DFT results

Task: estimate the DFT-PBEsol result for zinc blende AlN with Zn on 4.17% of the cation sites and Ta on 2.08% of the cation sites (stress-free, one quasi-random Al45Zn2TaN48 cell) (remark: not checked against measurements).
Answer: relative energy with respect to the wurtzite phase 52.5 meV per formula unit

Q: What does r²SCAN-D4//ωB97X-D3(BJ) give for the gas-phase dissociative electron attachment e⁻ + AlMe(NMe2) → AlMe + NMe2⁻ (remark: not checked against measurements)?
A: The thermochemical threshold E$_{th}$(0 K) is 2.10 eV.

Q: What does HSE06 on r²SCAN geometries give for an O atom (bonded to 2 In and 2 Zn at 2.00 to 2.32 Å) in amorphous In-Zn oxide (In:Zn = 1:1) (defect-free, quenched sample 2) (remark: such values missed their lab check; a learned potential made the glass)?
A: The ¹⁷O quadrupolar coupling constant C_Q is -2.52 MHz.

Task: estimate the DFT (LDA) result for wurtzite GaN with In on 33.3% of the cation sites (stress-free, one quasi-random Ga32In16N48 cell) (remark: not checked against measurements).
Answer: lattice parameter a 3.268 angstrom and lattice constant c 5.313 angstrom